Calculated properties

[DFT (PBEsol)] titanium monosilicide (TiSi) (Pnma), Ti vacancy neighboring a H interstitial (remark: not checked against measurements): E_f − E_f,min for H sites, Ti-rich limit bounded by zero native defect formation energy = 4.15 eV, E_f − E_f,min for H sites, Si-rich limit bounded by zero native defect formation energy = 0.47 eV, formation energy above that of the most favorable H site, for chemical potentials at the middle of their allowed range = 2.14 eV